First-principles data

According to VASP (PBEsol with hybrid band edges), MoSe2, doped with 10^18.5 cm⁻³ Nb, grown at 1100 °C with anion share 0.7 has a common logarithm of the number of holes per cubic centimeter of 17.67 and a supersaturation expressed as a chemical potential difference of -1.19 eV.
At the r2SCAN+rVV10 level, the (0001) surface of Na2ZrBr6 (R-3) (against: CdTe) shows an E_vac − E_VBM (semilocal DFT) of 7.46 eV and an E_vac − E_CBM (semilocal DFT) of 4.36 eV.